orthorhombic intermetallic Mg4La2IrRh (Amm2) by HSE12s => DOS near EF (about ±0.2 eV) 0.562 states/eV per atom
cubic intermetallic MgTiZn2 (Fm-3m) by r²SCAN+D3(BJ) => heat of formation -0.1 eV/atom